* Ca₄Zr₃TaN₈ in No. 166, substitutional O impurity at the N site (next to 3 Ca and 3 Zr), site fraction 1/16: DFT (r2SCAN) substitution energy E_sub -2.59 eV
* Ba₃Ti₂O₆ in No. 139, substitutional Sn impurity at the Ti site, site fraction 1/6: DFT (r2SCAN) substitution energy E_sub 3.34 eV
* Ti2InGa in P4/mmm, Hf substituting for Ti, 1 in 16: DFT (PBEsol) substitution energy E_sub 0.13 eV
* LiAlSi in No. 216, substitutional Sb impurity at the Si site, site fraction 1/16: hybrid DFT (HSE06) (remark: doubtful: it includes the strain energy of another functional's geometry) substitution energy E_sub 0.31 eV
* FeAsO4 in P-1, Mn substituting for Fe, 1 in 10: DFT (PBEsol) substitution energy E_sub -0.88 eV
* Pt₇Cu in No. 225, substitutional Ti impurity at the Pt site (next to 2 Cu and 10 Pt), site fraction 1/28: r2SCAN+SOC (remark: doubtful: it includes the strain energy of another functional's geometry) substitution energy E_sub -3.42 eV
* La₆NbO₁₂ in No. 148, substitutional Sr impurity at the La site, site fraction 1/12: DFT (PBEsol) substitution energy E_sub 3.87 eV
* Mg₂LaPt in No. 63, substitutional Li impurity at the Mg site, site fraction 1/12: N12 substitution energy E_sub 0.46 eV